Calculated properties

r2SCAN run on La3Cu3Au in Imm2 finished: states at the Fermi level per eV per atom of its element (La 5d) = 1.13, states at the Fermi level per eV per atom of its element (La 4f) = 0.11, states at the Fermi level per eV per atom of its element (Cu 3d) = 0.066, states at the Fermi level per eV per atom of its element (Au 5d) = 0.059
r2SCAN run on Fe6IrSi in P4/mmm finished: states at the Fermi level per eV per atom of its element (Fe 3d) = 0.80, states at the Fermi level per eV per atom of its element (Ir 5d) = 0.38, states at the Fermi level per eV per atom of its element (Si 3p) = 0.25
r2SCAN run on Sc3Ni7B2 in R-3m finished: states at the Fermi level per eV per atom of its element (Sc 3d) = 0.57, states at the Fermi level per eV per atom of its element (Ni 3d) = 0.52, states at the Fermi level per eV per atom of its element (B 2p) = 0.30
r2SCAN run on Zr6ZnSn2 in P-62m finished: states at the Fermi level per eV per atom of its element (Zr 4d) = 1.20, states at the Fermi level per eV per atom of its element (Zn 3d) = 0.053, states at the Fermi level per eV per atom of its element (Sn 5s) = 0.015, states at the Fermi level per eV per atom of its element (Sn 5p) = 0.17
r2SCAN run on VPd3Pt in Cmcm finished: states at the Fermi level per eV per atom of its element (V 3d) = 1.48, states at the Fermi level per eV per atom of its element (Pd 4d) = 0.60, states at the Fermi level per eV per atom of its element (Pt 5d) = 0.65
r2SCAN run on La2PdPt3Sn4 in P-4m2 finished: states at the Fermi level per eV per atom of its element (La 5d) = 0.79, states at the Fermi level per eV per atom of its element (La 4f) = 0.11, states at the Fermi level per eV per atom of its element (Pd 4d) = 0.31, states at the Fermi level per eV per atom of its element (Pt 5d) = 0.27, states at the Fermi level per eV per atom of its element (Sn 5s) = 0.039, states at the Fermi level per eV per atom of its element (Sn 5p) = 0.41
r2SCAN run on CoAlSi in P21/m finished: states at the Fermi level per eV per atom of its element (Co 3d) = 0.78, states at the Fermi level per eV per atom of its element (Al 3p) = 0.29, states at the Fermi level per eV per atom of its element (Si 3p) = 0.25
r2SCAN run on YPd4CuZn2 in R-3m finished: states at the Fermi level per eV per atom of its element (Y 4d) = 0.72, states at the Fermi level per eV per atom of its element (Pd 4d) = 0.20, states at the Fermi level per eV per atom of its element (Cu 3d) = 0.11, states at the Fermi level per eV per atom of its element (Zn 3d) = 0.009